Calculated properties

Calculations on a (116) slab of Al3Ir4Li in No. 139 with r2SCAN+rVV10 yield a work function of 4.6 eV.
With DFT-r2SCAN, we obtain for the (100) surface of PdAg3 in I4/mmm a work function of 4.5 eV.
With DFT-r2SCAN, we obtain for a (0001) slab of Al7Ga2 in No. 166 a work function of 4.2 eV.
Calculations on the (013) surface of Pd2IrSbTe2 in Pnma with DFT-PBEsol yield a work function of 4.8 eV.